BaPb3O4 in I4mm, -0.75% uniaxial strain along [100] | SevenNet-0 (machine-learned potential) | E_strained − E_unstrained 0.308 meV/atom | stress along the uniaxial loading direction (positive for tension) -0.617 GPa
rutile SnO2 in P42/mnm, +2.4% biaxial strain in the (110) plane | r2SCAN | E_strained − E_unstrained 21.39 meV/atom | avg. in-plane stress (+ = tension) 11.60 GPa